First-principles data

PBEsol ΔSCF on r2SCAN+rVV10 geometries run on bare monoclinic ZrO2(-111), F atom (bonded to C, and to Zr of the surface; F-C 1.44 Å, F-surface Zr 2.56 Å; one of 2 alike) of intact adsorbed hexafluorobutadiene, coverage 0.75 per nm² (remark: its lab check passed, but had no case like this; at best metastable, as a reacted form is lower) finished: F 1s core ionization energy (relative to the vacuum level of the surface with no adsorbate, calibrated using one experimental peak) = 691.73 eV
rev-vdW-DF2 run on SiHCl3 on Co/Si-terminated CoSi(100) with 13.7 preadsorbed Si atoms per nm², supercell area of 1.17 nm² finished: adsorbate net charge from Bader charge analysis = -0.07 e, ΔΦ_ads = 0.17 eV, highest adsorbate normal-mode frequency (harmonic approximation) = 2200 cm⁻¹
optB88-vdW//rev-vdW-DF2 run on HCOOH* → COOH* + H* on Mo(321) already carrying 3.6 × 10¹⁴ N(CH3)2/cm², supercell area of 1.11 nm² (remark: the same calculation in rev-vdW-DF2 missed its lab check on clean surfaces' barriers) finished: activation barrier relative to the adsorbed reactant = 0.27 eV, E_a of the reverse step, with the products adsorbed apart as the reference = 1.05 eV, ΔE_TS relative to the clean surface (gas-phase reference for both) = 0.13 eV
HSE06 hybrid DFT run on HfO4Zr (space group Pc), defect pair of an Al-for-Hf substitution and interstitial H, polar orthorhombic phase, Hf and Zr in alternate (001) planes, charge -1, spin 1/2, about C1 symmetry, nucleus: Zr with 7 O at 2.07 to 2.25 Å, 3.54 Å from the atom with the most spin (remark: hardly checked against measurements for such a metal; this charge is never the stable one; much of the isotropic part may be the PAW potential's error; the isotropic part is numerically unsure by about 3 MHz; the orbital term is left out, and may be large; the isotropic part lacks core polarization) finished: isotropic hyperfine parameter a for zirconium-91 = -14.5 MHz
r2SCAN meta-GGA run on monoclinic HfO2 (space group P2_1/c), defect pair of a Mg-for-Hf substitution and interstitial H, total magnetic moment 0 μB for q = +1 and 1 μB for q = 0 (remark: one charge is never the lowest (negative U); one vibration describes it poorly; from an extrapolated curve; such values missed their lab check) finished: mean number of phonons emitted (Huang–Rhys factor) on relaxing in charge state +1 from the charge 0 geometry = 36
r2SCAN meta-GGA run on amorphous 5:1:6 indium-gallium-zinc oxide, O atom (bonded to 1 Ga and 2 Zn; 2.77 Å from the defect) at an O vacancy with one H 2.6 Å away (charge -1; as H on metal; the missing O was bonded to 2 In and 2 Zn; the metals nearest to the vacant site are In at 1.6 Å, In at 1.9 Å, Zn at 2.6 Å, Zn at 2.7 Å and Zn at 2.9 Å) (remark: such values missed their lab check; a learned potential made the glass; it may ionize in a larger cell; metals trap two of the electrons, and in HSE06 such forms are almost never as stable as charge +1) finished: NQCC C_Q for ¹⁷O = 3.60 MHz, η_Q = 0.65
r2SCAN meta-GGA run on an O vacancy with added N near the interface of Al2O3 on GaN(0001), 1.1 Å into the amorphous Al2O3 from interface 2, the N face, (000-1), of GaN against Al2O3 (remark: one site in one model; the defect moves or rebonds away from this site; not checked against measurements) finished: nitrogen binding energy (positive when bound, relative to the free atom) for a charge-conserving reaction at q = 0 = 6.13 eV, nitrogen binding energy (positive when bound, relative to the free atom) for a charge-conserving reaction at q = -1 = 7.80 eV, N binding energy E_b (free-atom reference, positive if bound, E_F at GaN midgap) = 6.13 eV, N binding energy relative to the gas-phase atom (positive when bound, electron chemical potential at the GaN CBM) = 7.08 eV
DD-PBE0 on HSE06 geometries run on zincblende GaP (space group F-43m), Mn-for-Ga substitution, charge 0, spin 2, about C3v symmetry, nucleus: Mn with 4 P at 2.40 to 2.42 Å, part of the defect and with the most spin (remark: transition-metal guests' couplings missed their lab check; the orbital term is left out, and may be large) finished: ⁵⁵Mn isotropic hyperfine coupling constant = -64.9 MHz, dipolar part T of the ⁵⁵Mn hyperfine interaction (A∥ = a_iso + 2T) = -8.56 MHz
LAK on r2SCAN geometries run on low-density amorphous InGaZnO4 (5.24 g/cm³), O atom (bonded to 2 In, 1 Ga and 1 Zn; 2.65 Å from the defect) at an O vacancy with one H 2.5 Å away (charge -1; as H on metal; the missing O was bonded to 2 In and 2 Zn; the metals nearest to the vacant site are In at 1.7 Å, Zn at 1.8 Å, In at 2.1 Å, Zn at 2.3 Å and Ga at 3.4 Å) (remark: such values missed their lab check; a learned potential made the glass; it may ionize in a larger cell; metals trap two of the electrons, and in HSE06 such forms are almost never as stable as charge +1; the sign means little, as η is near 1) finished: NQCC C_Q for ¹⁷O = 1.88 MHz
HSE06 band edges on the r2SCAN+rVV10 line-up run on a shorted capacitor of polar (Pca21) Hf0.5Zr0.5O2 (001) between Si-ended CoSi2(001) electrodes, 8 cation planes thick, ordered alloy, fluorite-type CoSi2 strained to fit the film, abrupt single-domain model, polarization counted from cubic fluorite, with 1 O added for each outermost cation at its top interface, polarized away from the top interface (remark: this method missed its lab check; the electrode is strained by up to 5.1%) finished: E_C − E_F at the interface that the polarisation points away from = 1.83 eV, electron SBH at the interface on the head side of the polarization vector = 1.92 eV, hole Schottky barrier height with polarization pointing away from the interface = 3.91 eV, hole injection barrier at the electrode to which the polarization points = 3.83 eV
HSE06 on r2SCAN geometries run on F-43m InAs containing 5.6×10²⁰ cm⁻³ of Hg_In defects (3.12% of In sites), periodic dopant array, charge state q = 0, cell fixed to the undoped r2SCAN+rVV10 lattice, no SOC (remark: this method missed its lab check) finished: computed energy gap change due to doping, between the band edges of host character = -0.081 eV
r2SCAN+rVV10 run on β-Si3N4(0001) with 6.0 NH2 and 6.0 NH per nm², band of the rock of CH3 bonded to Si (mixed with the antisymmetric Si-C stretch of CH3 bonded to Si; the 3rd highest in wavenumber of 3 such; one mode per cell) at the reacting site after the step N-H* + SiMe3Cl → N-SiMe2Cl* + CH4, 1.5 nm² cell (remark: such values missed their lab check in r2SCAN+rVV10; the product may have lower forms) finished: harmonic vibrational frequency = 691 cm⁻¹, ν̃_harm with H replaced by ²H = 544 cm⁻¹
PBE0-D3(BJ)/SMD//B3LYP-D4 run on SiON wet-etch step in which H3PO4 and H3O⁺ jointly cleave the Si-O bond of the model cluster Si(NH2)(OH)2-OSiH3 in water, associative reaction path, 1 M etchant as a preformed complex, 3 added explicit waters (remark: this method missed its lab check; the change with temperature is unreliable; B3LYP-D4 and ωB97M-V disagree, so the saddle may be misplaced) finished: log10 k (Eyring, per bond, k in s⁻¹, 80 °C, 1 M preassociated etchant) = 4.2, log10 k (Eyring, per bond, k in s⁻¹, 160 °C, 1 M preassociated etchant) = 4.7
RPBE run on single P adatom on the Ir(100) surface (remark: not checked against measurements) finished: E_ads (vs. isolated atom, negative = bound) = -5.922 eV
r2SCAN meta-GGA run on C incorporated on the Si sublattice at the NiSi2/3C-SiC coincidence interface (both crystals (111)-oriented and Si-terminated), substituting for Si 1.1 Å from the interface plane, one solute atom per 1.13 nm², matched at 9:13 surface cells, rotated by 13.9°, SiC strained by 2.9% and 2.9% (remark: not checked against measurements; an idealized interface, with no sites tried inside the SiC) finished: segregation energy from its most stable form, off the lattice sites beside an empty Si site, in bulk NiSi2 (negative if bound) = -1.25 eV
r2SCAN on HSE06 geometries run on rutile GeO2 (space group P4_2/mnm), defect pair of an Al-for-Ge substitution and a Ga-for-Ge substitution, charge 0, spin 1, about Cs symmetry, nucleus: O with 3 Ge at 1.89 to 1.90 Å, 4.91 Å from the atom with the most spin, mean of 2 alike (remark: in a test radical the isotropic part was over 25% off the all-electron value) finished: ¹⁷O A_iso = -2.54 MHz, axial component of the ¹⁷O hyperfine tensor, (A∥ − A_iso)/2 = -3.63 MHz